DFT results

When a (0001)-oriented RhPt2Ga2 surface (P-3m1) (10.4 Å thick) is calculated with r2SCAN+SOC, the theoretical bandgap is 0.00 eV.
We ran r2SCAN meta-GGA on a (010)-oriented Mg3SeTe2 surface (Cc) (13.3 Å thick) and found that its theoretical bandgap is 3.03 eV.
When Sn on the Sc site (Sn_Sc) in ScIn3S6 (P2_1/m) (1-in-4 replacement) is calculated with HSE06 hybrid DFT (remark: doubtful: it includes the strain energy of another functional's geometry), the ΔE_sub is 4.75 eV.
When Al on the B site (Al_B) (site 1 of 2) in Ta2CrB6 (P6/mmm) (1-in-24 replacement) is calculated with HSE06 hybrid DFT, the density of electronic states g(E) within roughly 0.4 eV on either side of the Fermi level is 0.193 states/eV per atom, the spin polarisation near the Fermi level is -4.65 %, the net spin magnetization integrated over the cell is 10.25 μ_B and the maximum local spin moment is 2.837 μ_B.